* CoFe, (11-20) film, about 9 Å thick, with Ti for the outermost Fe: r2SCAN+rVV10 (remark: doubtful: the cells may differ in a second way, such as a distortion that only some of them made, so their differences needn't come from the stated change) total magnetic moment per atom 1.6 Bohr magnetons per atom
* (11$\bar{2}$0)-oriented IrPd surface in R$\bar{3}$m, 9.5 Å film: r2SCAN computed electronic band gap 0.0 eV